Calculated properties

Sc2Pt2SbAs (Pm) / r2SCAN meta-GGA / b-axis hole mass mh,b 0.29 mₑ / hole effective mass at 17° from the normal to the ab plane 0.33 mₑ / hole effective mass mh* at 17° from [100] 0.37 mₑ
Cu2Mn3Sn(PO4)6 (P1) / r²SCAN+U / average Bader volume of Cu 10.8 Å³ / average Bader volume of Mn 7.4 Å³ / average Bader volume of Sn 9.7 Å³ / average Bader volume of P 2.8 Å³ / average Bader volume of O 14.9 Å³
InWO4F (C2/m) / r2SCAN meta-GGA / E_form -2.28 eV atom⁻¹
Mn3Co4Al (I4/mmm) / r2SCAN meta-GGA / μ_0M_s 1.54 T / spin polarization P at the Fermi energy 89 %